First-principles data

crystal	space group	system	functional	volume per atom [Å³ per atom]
ordered W0.75Mo0.25O3	I4mm, No. 107	at 6 GPa	GGA-PBEsol	13.4
ordered In0.5Al0.5Sb	Cm, No. 8	-0.75% biaxial strain in the (010) plane	GGA-PBEsol	31.5